Simulation summary

crystal & symmetry & functional & vibrational contribution to the free energy at 50 K [meV atom⁻¹] & vibrational contribution to the free energy at 100 K [meV atom⁻¹] & vibrational contribution to the free energy at 200 K [meV atom⁻¹] & vibrational contribution to the free energy at 298 K [meV atom⁻¹] & vibrational contribution to the free energy at 600 K [meV atom⁻¹] & vibrational contribution to the free energy at 1000 K [meV atom⁻¹] \\
\hline
B-V2O5 & C2/c & DFT (r2SCAN) & 79 & 79 & 73 & 60 & -11 & -160 \\
HgZn2O3 & Fdd2 & DFT (r2SCAN) & 50 & 46 & 30 & 6 & -108 & -317 \\
La7Rh3 & P63mc & DFT (r2SCAN) & 12 & 2 & -35 & -83 & -276 & -593 \\
MnFeSbO6 & P42nm & r²SCAN+U & 76 & 75 & 69 & 57 & -16 & -167 \\
inverse trirutile Cr2TeO6 & - & r²SCAN+U & 80 & 80 & 75 & 63 & -5 & -149 \\
ZnHgTe2 & No. 160 & r²SCAN+rVV10 & 17 & 8 & -25 & -70 & -250 & -549 \\
CeSrN2 & No. 166 & DFT (r2SCAN) & 42 & 40 & 25 & 1 & -113 & -323 \\
GaPdTeO6 & No. 15 & DFT (r2SCAN) & 73 & 72 & 65 & 51 & -26 & -184 \\